Simulation summary

- Ta₂WPd₂ [I4/mmm, No. 139]: the learned potential PET-MAD, at its own relaxed structure and not DFT's volume by a learned potential 16.25 Å³ per atom, formation energy by a learned potential -0.278 eV per atom, energy above rivals by a learned potential 26 meV per atom